Calculated properties

tetragonal V2NbZrN4 (P4/mmm) was studied in DFT (r2SCAN), where its volume equals 10.5 Å3/atom.
Within DFT (PBEsol), hexagonal AlIrLu (P-62m) is found to have a volume of 18.0 Å3/atom.